First-principles data

formula	symmetry	functional	volume [Å3/atom]
Ag5Cu2Au	P1, #1	PBEsol	15.6